Computed values

According to r2SCAN meta-GGA, Ba3Cu2Sc2O5S2 (I4/mmm) has a mn* parallel to the (001) plane of 0.37 m_0 and an effective electron mass in the c direction of 1.5 m_0. According to r²SCAN+rVV10, Cu2CdGeTe4 (I-42m) has a mn* parallel to the (001) plane of 0.19 m_0 and an effective electron mass in the c direction of 0.25 m_0.